Benchmark for Mg2NiH4 (C2/c)

### Density
| source | value | notes |
|---|---|---|
| r2SCAN+rVV10 | 2.8 g/cm³ | calculated |
| r²SCAN | 2.77 g/cm³ | calculated |
| expt. | 2.72 g/cm³ | - |

### Band gap
| source | value | notes |
|---|---|---|
| r2SCAN+rVV10 | 1.86 eV | calculated |
| GW (G0W0@r2SCAN) | 2.50 eV | calculated |
| DD-r2SCANH | 2.83 eV | calculated |
| an optimally tuned hybrid | 2.51 eV | calculated |
| HSE | 2.50 eV | calculated |
| r²SCAN | 1.91 eV | calculated |
| expt. | 1.68 eV | low-temperature monoclinic, powder, resistivity and reflection |

### Debye temperature
| source | value | notes |
|---|---|---|
| r²SCAN | 594 K | calculated |
| expt. | 520 K | Ni-site Debye temperature only, from gamma-ray scattering, nuclear resonant photon scattering |